Formula  Functional  Remark  Result
Pnma Sr2Sn(100) on Fm-3m Li3Sb(100)  r2SCAN+rVV10  -  work of separation 1.21 J/m²; shortest distance across 2.76 Å; interface dipole -0.05 eV
Ccce AuSn4(010) on Pm-3m TmMg(111)  r2SCAN+rVV10  -  work of separation 2.69 J/m²; shortest distance across 2.66 Å; contact potential 1.30 eV
cubic CdSe (110)/tetragonal AgInSe2 (110) junction  r2SCAN+rVV10  -  work of separation 0.90 J/m²; shortest distance across 2.60 Å; interface dipole -0.10 eV
cubic AlP (110)/cubic RbCl (100) junction  r2SCAN+rVV10  -  work of separation 0.31 J/m²; shortest distance across 2.30 Å; interface dipole 1.88 eV
orthorhombic PtSi (100)/orthorhombic BaPbO3 (110) junction  r2SCAN+rVV10  this method failed a lab check: work of separation  work of separation 3.26 J/m²
cubic PdCu3 (110)/half-Heusler YPtSb (110) junction  r2SCAN+rVV10  this method failed a lab check: work of separation  work of separation 2.59 J/m²
rhombohedral PdCoO2 (0001)/rhombohedral KLaTe2 (10-14) junction  r2SCAN+rVV10  this method failed a lab check: work of separation  work of separation 2.37 J/m²
hexagonal MoN (10-10)/orthorhombic HfSi2 (010) junction  r2SCAN+rVV10  -  work of separation 3.35 J/m²; shortest distance across 2.19 Å; contact potential 0.16 eV